Calculated properties

Within HSE06@PBE, NaH (Fm-3m) is found to have a theoretical band gap of 4.87 eV. Within GGA-PBEsol, TaNb3N4 (No. 8) is found to have a N(E) within ~0.4 eV of EF of 0.144 states/eV per atom. Within GGA-PBEsol, a (110)-oriented film of CsCl (about 14 Å thick, with F for the outermost Cl) is found to have an avg. NN distance rNN of 3.225 Å, a z_max − z_min of the atomic positions of 10.94 Å and a separation between a replacement atom and the closest atom in the rest of the thin film of 3.002 Å. Within PET-OMat-S (machine-learned potential), CdHgZn2S4 (No. 156) is found to have an atomic volume of 23.3 Å3/atom.